Q: What does r2SCAN+rVV10 give for the reaction O-[C3H9Si]* + Co(iPr-amd)2 → O-Co(iPr-amd)* + [C3H9Si]iPr-amd (Co(iPr-amd)2 = bis(N,N'-diisopropylacetamidinato)cobalt) at a full inhibitor layer of (dimethylamino)trimethylsilane (bound by SiMe3(NMe2) + H* → SiC3H9* + C2H7N; 2.8 per nm²), less one molecule per cell, on amorphous SiO2 with 4.1 OH/nm² (1.45 nm² supercell) (remark: not checked against measurements; a higher saddle may lie on the way; an unconfirmed saddle; one patch of a glass that a learned potential made; the slab has a lower form)?
A: The transition-state energy (relative to the separated reactants) is 2.48 eV and the activation barrier (from the adsorbed state) is 3.30 eV.

Q: What does HSE06-D3(BJ)//r2SCAN+rVV10 give for the reaction O-H* + Ru(EtCp)(dmpd) → O-Ru(EtCp)* + Hdmpd (Ru(EtCp)(dmpd) = (2,4-dimethylpentadienyl)(ethylcyclopentadienyl)ruthenium) on amorphous MoO3 with 4.1 × 10¹⁴ OH/cm² (model of Mo native oxide) (1.46 nm² supercell) (remark: r2SCAN+rVV10 missed its lab check on barriers; from a constrained structure, not a true saddle; one patch of a glass that a learned potential made)?
A: The transition-state energy (relative to the separated reactants) is -0.06 eV.

Q: What does optB88-vdW//r2SCAN+rVV10 give for the reaction MoCl5 → MoCl4* + Cl* at a full inhibitor layer of (dimethylamino)dimethyl(3,3,3-trifluoropropyl)silane (bound by SiMe2(C2H4CF3)(NMe2) + H* → SiC5H10F3* + C2H7N; 1.8 per nm²) on amorphous Al2O3 with 7.2 OH/nm² (1.11 nm² supercell) (remark: not checked against measurements; an unconfirmed saddle; one patch of a glass that a learned potential made; other bonds change too; the slab has a lower form)?
A: The transition-state energy (relative to the separated reactants) is 0.01 eV, the activation barrier (from the adsorbed state) is 0.88 eV and the shift of the transition-state energy by the inhibitor (inhibited less uninhibited surface, each at its best site) is 1.59 eV.

Task: estimate the optB88-vdW//r2SCAN+rVV10 result for the reaction [C3H4F3S]* + Ru(tmm)(CO)3 → [C3H4F3S]Ru(tmm)(CO)2* + CO (Ru(tmm)(CO)3 = tricarbonyl(trimethylenemethane)ruthenium) at a full inhibitor layer of CF3C2H4SH (bound by CF3C2H4SH → C3H4SF3* + ½ H2; 5.7 per nm²) on bare ruthenium(0001) (1.57 nm² supercell) (remark: not checked against measurements; from a constrained structure, not a true saddle; its electronic state is in doubt).
Answer: transition-state energy (relative to the separated reactants) 9.30 eV and activation barrier (from the adsorbed state) 9.69 eV

Task: estimate the HSE06-D3(BJ)//r2SCAN+rVV10 result for the reaction O-H* + HfCl4 → O-HfCl3* + HCl at a full inhibitor layer of (dimethylamino)trimethylsilane (bound by SiMe3(NMe2) + H* → SiC3H9* + C2H7N; 3.1 per nm²) on OH-terminated monoclinic HfO2(-111) (2.3 terminal and 2.3 bridging OH nm⁻²) (1.31 nm² supercell) (remark: not checked against measurements; a higher saddle may lie on the way; an unconfirmed saddle).
Answer: transition-state energy (relative to the separated reactants) 2.34 eV, activation barrier (from the adsorbed state) 2.79 eV and shift of the transition-state energy by the inhibitor (inhibited less uninhibited surface, each at its best site) 5.00 eV

Q: What does optB88-vdW//r2SCAN+rVV10 give for the reaction Hf(MeCp)2Me2 → Hf(MeCp)Me2* + MeCp* (Hf(MeCp)2Me2 = dimethylbis(methylcyclopentadienyl)hafnium) on bare molybdenum(110) (1.12 nm² supercell) (remark: r2SCAN+rVV10 missed its lab check on barriers; a higher saddle may lie on the way; crowded by its periodic images; the saddle covers only part of the step; the saddle may be that of another motion)?
A: The transition-state energy (relative to the separated reactants) is -1.77 eV and the largest barrier from a minimum on the path itself is 0.12 eV.

Q: What does optB88-vdW//r2SCAN+rVV10 give for the reaction Ru(EtCp)2 → C14H17Ru* + H* (by C-H scission; Ru(EtCp)2 = bis(ethylcyclopentadienyl)ruthenium) at a full inhibitor layer of bis(dimethylamino)dimethylsilane (bound by SiMe2(NMe2)2 + H* → SiC4H12N* + C2H7N; 1.9 per nm²), less one molecule per cell, on model Ru native oxide: disordered RuO2 overlayer on Ru(0001), 3.8 OH per nm² (1.57 nm² supercell) (remark: not checked against measurements; an unconfirmed saddle; its electronic state is in doubt; one patch of a glass that a learned potential made)?
A: The transition-state energy (relative to the separated reactants) is 0.23 eV, the activation barrier (from the adsorbed state) is 1.41 eV and the shift of the transition-state energy by the inhibitor (inhibited less uninhibited surface, each at its best site) is 0.75 eV.

Task: estimate the rev-vdW-DF2//r2SCAN+rVV10 result for the reaction [C4H7O2]* + Mo(CO)6 → [C4H7O2]Mo(CO)5* + CO at a full inhibitor layer of butanoic acid (bound by nPrCOOH → C4H7O2* + ½ H2; 5.6 per nm²) on TiN (100), bare (1.78 nm² supercell) (remark: not checked against measurements; from a constrained structure, not a true saddle).
Answer: transition-state energy (relative to the separated reactants) 6.05 eV and activation barrier (from the adsorbed state) 6.42 eV

Q: What does rev-vdW-DF2//r2SCAN+rVV10 give for the reaction [C6H6N]* + TiI4 → I* + [C6H6N]TiI3 at a full inhibitor layer of aniline (bound by aniline → C6H6N* + ½ H2; 5.4 per nm²), less one molecule per cell, on bare copper(111) (1.48 nm² supercell) (remark: not checked against measurements; a lower path may exist; from a constrained structure, not a true saddle)?
A: The transition-state energy (relative to the separated reactants) is 2.12 eV and the activation barrier (from the adsorbed state) is 2.56 eV.

Task: estimate the r2SCAN+rVV10 result for the reaction [C4H9S]* + MoCl5 → Cl* + [C4H9S]MoCl4 at a full inhibitor layer of butanethiol (bound by BuSH → C4H9S* + ½ H2; 5.4 per nm²), less one molecule per cell, on bare Pt(111) (1.67 nm² cell) (remark: not checked against measurements; a lower path may exist; from a constrained structure, not a true saddle; the products lie above the transition state; the top may be a constrained point on the way into the layer).
Answer: transition-state energy (relative to the separated reactants) -1.24 eV

Q: What does rev-vdW-DF2//r2SCAN+rVV10 give for the reaction Ge-H* + Ru(tmm)(CO)3 → Ge-Ru(CO)3(tmm·H)* (Ru(tmm)(CO)3 = tricarbonyl(trimethylenemethane)ruthenium) at a full inhibitor layer of (dimethylamino)trimethylsilane (bound by SiMe3(NMe2) + H* → SiC3H9* + C2H7N; 3.3 per nm²), less one molecule per cell, on Si0.5Ge0.5(100) with OH on each dimer's Si and H on its Ge, on alternate sides of the row (1.22 nm² supercell) (remark: not checked against measurements; from a constrained structure, not a true saddle; one random arrangement of the alloy)?
A: The transition-state energy (relative to the separated reactants) is 0.97 eV, the activation barrier (from the adsorbed state) is 1.43 eV and the shift of the transition-state energy by the inhibitor (inhibited less uninhibited surface, each at its best site) is -0.06 eV.

Q: What does rev-vdW-DF2//r2SCAN+rVV10 give for the reaction [C2H3O2]* + MoCl5 → Cl* + [C2H3O2]MoCl4 at a full inhibitor layer of acetic acid (bound by AcOH + OH* → C2H3O2* + H2O; 3.4 per nm²) on native oxide of tungsten, modeled as amorphous WO3 with 4.1 OH per nm² (1.46 nm² supercell) (remark: not checked against measurements; from a constrained structure, not a true saddle; one patch of a glass that a learned potential made)?
A: The transition-state energy (relative to the separated reactants) is 0.89 eV and the activation barrier (from the adsorbed state) is 1.86 eV.

Q: What does r2SCAN+rVV10 give for the reaction Hf(NMe2)4 → Hf(NMe2)3* + NMe2* (Hf(NMe2)4 = tetrakis(dimethylamido)hafnium) at a full inhibitor layer of aniline (bound by aniline + OH* → C6H6N* + H2O; 4.9 per nm²) on hydroxylated wz-ZnO(0001) slab with a bridging OH surface density of 5.6 nm⁻² (1.44 nm² supercell) (remark: not checked against measurements; from a constrained structure, not a true saddle; the polar slab has an unscreened field)?
A: The transition-state energy (relative to the separated reactants) is 7.10 eV, the activation barrier (from the adsorbed state) is 7.80 eV and the shift of the transition-state energy by the inhibitor (inhibited less uninhibited surface, each at its best site) is 10.12 eV.

Task: estimate the rev-vdW-DF2//r2SCAN+rVV10 result for the reaction [C2H5S]* + HfCl4 → Cl* + [C2H5S]HfCl3* at a full inhibitor layer of diethyl sulfide (bound by Et2S → C2H5S* + C2H5*; 2.7 per nm²) on bare tungsten(110) (1.48 nm² supercell) (remark: not checked against measurements; the top may be a constrained point on the way into the layer).
Answer: transition-state energy (relative to the separated reactants) -0.13 eV